{"formula": "AgNd₂RbS₄", "sg": "Cmcm, #63", "xc": "r2SCAN+rVV10, without spin-orbit coupling, at 300 K", "m*_DOS,e [m₀]": 1.18, "valence-band DOS effective mass [m₀]": 1.09}